Computed values

1. ordered Sn0.25Ge0.75 (space group P-4m2), neutral Va_Sn, at the Sn-rich extreme: DFT-r2SCAN E_form 2.50 eV
2. Ag3SbTe4 (space group C2/m), (100) surface, ending in AgSbTe2 over Ag2Te2: r2SCAN+rVV10 E_vac − EF 4.82 eV
3. (001) CeB2O4Cl surface (space group P-1), Cl termination above Ce, from the bulk band edges: DFT-HSE06 electron affinity (EA) 3.04 eV
4. (001) chalcopyrite BeSiP2 surface, half a plane of P termination above BeSi: DFT-r2SCAN shift of the outer P atoms toward the vacuum, relative to the slab midplane -0.01 Å
5. MgCdSi2As4 (space group I-4), Mg_Cd, Δμ at the growth limit of lowest defect ΔHf: r2SCAN with HSE06 band edges formation energy ΔEf with the Fermi level at the center of the bandgap -0.03 eV
6. Dy2ZnS4 (space group Pnma), Li_Zn: r2SCAN with HSE06 band edges (remark: further charges may be stable) emission FWHM at 300 K for electron capture in charge state 0 0.44 eV
7. Na2W2O7 (space group Cmc21), (010) surface, ending in Na over O: DFT-r2SCAN shift of the outer Na atoms toward the vacuum, relative to the slab midplane -0.37 Å
8. B-Ta2O5 (space group C2/c), Gd on Ta's site: r2SCAN with HSE06 band edges (remark: further charges may be stable) number of unpaired non-4f electrons (q = 0) 0.00, number of unpaired non-4f electrons (q = -1) 1, number of unpaired non-4f electrons (q = -2) 0.00
9. iron diboride (FeB2) (space group Pnma), (010)-oriented surface, B termination above Fe, from the bulk band edges: DFT-r2SCAN electron affinity (EA) 5.09 eV
10. (10-14) BaCu2Ga surface (space group R-3m), Cu termination above BaGa: DFT-r2SCAN surface energy per unit area 0.79 J/m²
11. cesium yttrium pyrophosphate (CsYP2O7) (space group P2_1/c), (110)-oriented surface, O termination above CsO and Cs, from the bulk band edges: DFT-r2SCAN E_vac − E_VBM 6.62 eV
12. CoCl2·H2O (space group Pna21), (110) surface, ending in Cl over H, from the bulk band edges: DFT-HSE06 E_vac − E_VBM 8.23 eV